compound & case & functional & remark & E_seg at the most stable site vs. the same site type in bulk NiAl (negative if bound) [eV] \\
\hline
Ag on the Ni site at the Σ3 (112)[1-10] symmetric tilt grain boundary of CsCl-type NiAl & 1.24 at/nm² of solute & DFT-r2SCAN & not checked against measurements & -0.35 \\